Calculated properties

According to PBEsol, He migration by the interstitial mechanism in C54 TiSi2 [Fddd] (path: the lowest for long-range travel) (remark: a rival form or path lies close; not checked against measurements) has a lowest eigenvalue of the saddle-point elastic dipole tensor relative to the orientation-averaged ground state (positive for lattice expansion) of -3.7 eV, an intermediate principal component of the activation elastic dipole, saddle point minus orientation-averaged ground state (positive if it expands the crystal) of 1.9 eV and a max. principal value of the migration dipole tensor, transition state minus orientational average of the ground state (> 0 for expansion) of 4.7 eV. At the PBE0-D3(BJ) level, gaseous La(hmds)3 (hmds: bis(trimethylsilyl)amido) shows a distance from the central La to the ligand N atom of 2.337 Å, a partial charge on the central La from IAO population analysis of 1.21 e and a central-atom La charge from Bader charge analysis of 2.10 e. According to r2SCAN-D4//ωB97X-D3(BJ), the dipolar dissociation (DD) of an isolated ZnCl(O2CH) molecule by electron impact to give ZnCl⁻ and isomerized O2CH⁺ (remark: not checked against measurements) has a thermodynamic energy threshold E_thr at 0 K of 9.86 eV. At the optB88-vdW//rev-vdW-DF2 level, AlCl3/Cu(111) (remark: the same calculation in rev-vdW-DF2 missed its lab check) shows an adsorption energy, with more negative values meaning stronger binding of -1.33 eV and a formation energy referenced to solid Al and gas-phase HCl and H2 of -4.62 eV.